Simulation summary

Calculations on the reaction SiCl2(g) + Cl* → SiCl3* (insertion in a surface bond) at a surface Si atom on Cl-terminated Si0.5Ge0.5(001)-(2×1), pseudomorphically strained to Si (−2.0%) (surface supercell of 2.36 nm²) with rev-vdW-DF2//r²SCAN+rVV10 (remark: not checked against measurements; one random arrangement of the alloy) yield an activation barrier relative to the adsorbed state of 0.37 eV, an E_TS relative to separated reactants of 0.10 eV, a ΔE‡_rev of 1.43 eV and an energetic span δE, max(E_j − E_i) with state j after state i of 0.37 eV.
With RPBE//r²SCAN+rVV10, we obtain for the etch step *ZrF4 + HCl(g) → *ZrF4-Cl + H (on 1 O) (HCl splitting its H-Cl bond) on fluorinated monoclinic ZrO2(-111), with 18.0 F per nm² (at a site with one Zr that starts bonded to O at 1.97, O at 1.99, O at 2.24, F at 2.02, F at 2.07, F at 2.16 and F at 2.36 Å, 1.33 nm² cell) (remark: not checked against measurements; a lower path may exist; the saddle may be that of another motion; the surface is metastable, as it has a lower form) an activation barrier relative to the adsorbed reactants of 2.03 eV, a TS energy relative to isolated reactants of 2.25 eV and an overall barrier height (largest energy of any state relative to any preceding state) of 2.26 eV.
Calculations on the reaction O-MoCl4* + HCOOH → O-MoCl3(O2CH)* + HCl (co-reactant's ligand exchange; following O-H* + MoCl5 → O-MoCl4* + HCl; the grafted Mo is bonded to one O of the surface) on α-cristobalite SiO2(101) with 4.9 single silanols per nm² (1.63 nm² cell) with HSE06-D3(BJ)//r²SCAN+rVV10 with a ωB97M-V cluster correction (remark: r2SCAN+rVV10 missed its lab check on barriers; a lower path may exist) yield an activation barrier relative to the adsorbed state of 0.90 eV, an E_TS relative to separated reactants of 0.03 eV and a reverse activation energy from the adsorbed products of 0.15 eV.
Calculations on the etch step (*Si)2(*SiF)SiF + HF(g) → (*Si)2SiF2 + *SiHF (HF breaking the Si-Si dimer bond; biaxially strained by -2%) on Si(100)-(2×1), with one F on each dimer atom (1.14 nm² cell) with r²SCAN+rVV10 (remark: this method missed its lab check on barriers) yield an activation barrier relative to the adsorbed reactants of 1.56 eV, a TS energy relative to isolated reactants of 1.13 eV, a backward activation energy E_a,b of 2.73 eV and an overall barrier height (largest energy of any state relative to any preceding state) of 1.56 eV.
Calculations on the reaction PhNMe2 → C8H10N* + H* (by C-H scission, with the H going to the surface's N; PhNMe2 = N,N-dimethylaniline) on clean TiN(100) surface (supercell area of 1.16 nm²) with rev-vdW-DF2//r²SCAN+rVV10 (remark: r2SCAN+rVV10 missed its lab check on barriers) yield an activation energy from the adsorbed state of 1.43 eV and an E_TS relative to the separated reactants of 0.23 eV.
With rev-vdW-DF2//r²SCAN+rVV10, we obtain for the reaction C4H10N* → C4H8 + NH2* at a full inhibitor layer of butylamine (bound by BuNH2 → C4H10N* + ½ H2; 5.9 per nm²) on bare molybdenum(110) (supercell area of 1.54 nm²) (remark: r2SCAN+rVV10 missed its lab check on layers' densities and losses; a lower path may exist) an activation energy barrier of 1.55 eV.
Calculations on the etch step (*Ge)2(*GeCl)GeCl + Cl2(g) → (*Ge)2GeCl2 + *GeCl2 (Cl2 breaking the Ge-Ge dimer bond) on (2×1)-reconstructed Ge(100) carrying one Cl on every dimer atom (cell area 1.28 nm²) with HSE06-D3(BJ)//r²SCAN+rVV10 (remark: r2SCAN+rVV10 missed its lab check on barriers; a lower path may exist; its electronic state is in doubt) yield an activation barrier relative to the adsorbed state of 1.61 eV, a transition state energy with respect to the separated reactants of 1.41 eV, an activation barrier in the reverse direction of 3.01 eV and a highest overall barrier between any state and a later state on the energy profile of 1.61 eV.
With r²SCAN+rVV10, we obtain for the etch step *WO2 + *O → WO3(g) (the W is an adatom, and takes O from the terrace) on W(110) with 8.0×10¹⁴ O/cm² on its terrace (cell area 1.13 nm²) (remark: not checked against measurements; a higher saddle may lie on the way) an activation energy E_a of 0.81 eV, a reverse activation energy from the adsorbed products of 0.67 eV and an E_a,overall (largest rise from any state to a later one, incl. desorption) of 5.95 eV.